formula & symmetry & theory & remark & bulk modulus [GPa] & measured \\
\hline
Au3Ga & Pm-3m & GGA-PBE & - & 122 & - \\
SbBN$_2$ & P-3m1 & rev-vdW-DF2 & - & 69 & - \\
ZrTaSi$_2$ & Pmm2 & PET-OMAD-S (machine-learned potential) & doubtful: it relaxed to a cell whose proportions differ from the given one's by over 8% & 142 & - \\
TaNbN2 & P-3m1 & PET-OMat-S (machine-learned potential) & - & 314 & - \\
SnC$_2$O$_6$ & C2 & GGA-PBEsol & - & 99 & - \\
fcc rhenium & - & GGA-PBE & - & 364 & Re (P63/mmc): bulk modulus = 372 GPa (300 K) \\
Mo$_2$Rh$_2$Cu & I4mm & SevenNet-0 (machine-learned potential) & - & 214 & - \\
Ti$_3$AlSi & Pm-3m & GGA-PBE & - & 93 & - \\